DFT results

HSE12s gives a neutral Zn-on-Pd antisite (next to 4 Pd, 4 Ti and 6 Zn) in TiPd2Zn3 (P4mm) (24-atom cell) a D(E) averaged from about 0.4 eV below to about 0.4 eV above E_F of 0.344 states/eV per atom, a spin polarization near the Fermi level of 5.53 %, a net spin magnetization integrated over the cell of 3.896 μB and a largest local magnetic moment (spin contribution) of 0.832 μB.
rev-vdW-DF2 predicts that tetragonal Sc2OS2 (P4/nmm) has a D(E) averaged from about 0.4 eV below to about 0.4 eV above E_F of 0.208 states/eV per atom.